Computed values

TiOCl2 (space group #194)
functional: the Bethe-Salpeter equation (on r2SCAN's bands)
S1 exciton binding energy (BSE): 0.588 eV
singlet–triplet exchange splitting of the lowest exciton: 27.3 meV
polarization-maximized oscillator strength of the lowest bright excitonic transition: 0.3 per nm³
first bright exciton's total oscillator strength: 0.22 per nm³
offset above S1 of the lowest singlet exciton that is not optically dark: 277 meV
E(first bright exciton) − E(S1): 277 meV

Rb2AgAsSe4 (space group Fddd)
functional: the Bethe-Salpeter equation (on r2SCAN's bands)
S1 exciton binding energy (BSE): 0.452 eV
offset above S1 of the lowest singlet exciton that is not optically dark: 0.000 meV

Cs2AgVSe4 (space group #72)
functional: the Bethe-Salpeter equation (on r2SCAN's bands)
S1 exciton binding energy (BSE): 0.795 eV
offset above S1 of the lowest singlet exciton that is not optically dark: 258 meV
singlet–triplet exchange splitting of the lowest exciton: 122.6 meV

YSbCl6 (space group #148)
functional: the Bethe-Salpeter equation (on r2SCAN's bands)
S1 exciton binding energy (BSE): 0.609 eV
E(first bright exciton) − E(S1): 0.000 meV
offset above S1 of the lowest singlet exciton that is not optically dark: 0.000 meV
first bright exciton's total oscillator strength: 4.39 per nm³
polarization-maximized oscillator strength of the lowest bright excitonic transition: 6.6 per nm³
singlet–triplet exchange splitting of the lowest exciton: 690.8 meV

KCa3GaAl2Ge3O14 (space group #8)
functional: the Bethe-Salpeter equation (on r2SCAN's bands)
S1 exciton binding energy (BSE): 0.746 eV
singlet–triplet exchange splitting of the lowest exciton: 253.6 meV
polarization-maximized oscillator strength of the lowest bright excitonic transition: 1.4 per nm³
first bright exciton's total oscillator strength: 0.48 per nm³
offset above S1 of the lowest singlet exciton that is not optically dark: 0.000 meV
E(first bright exciton) − E(S1): 0.000 meV

(NH4)6Zn6RhF21 (space group #148)
functional: the Bethe-Salpeter equation (on r2SCAN's bands)
S1 exciton binding energy (BSE): 4.040 eV
offset above S1 of the lowest singlet exciton that is not optically dark: 3451 meV
singlet–triplet exchange splitting of the lowest exciton: 589.2 meV

Rb3NaEr2(IO3)F9 (space group R3m), gap: G0W0
functional: the Bethe-Salpeter equation (on r2SCAN's bands)
S1 exciton binding energy (BSE): 2.306 eV
E(first bright exciton) − E(S1): 0.000 meV
offset above S1 of the lowest singlet exciton that is not optically dark: 0.000 meV
first bright exciton's total oscillator strength: 0.77 per nm³
polarization-maximized oscillator strength of the lowest bright excitonic transition: 1.2 per nm³
singlet–triplet exchange splitting of the lowest exciton: 1038.8 meV

Mg5Zn(NO3)(OH)7F4 (space group #4)
functional: the Bethe-Salpeter equation (on r2SCAN's bands)
S1 exciton binding energy (BSE): 3.055 eV
offset above S1 of the lowest singlet exciton that is not optically dark: 3055 meV
singlet–triplet exchange splitting of the lowest exciton: 505.4 meV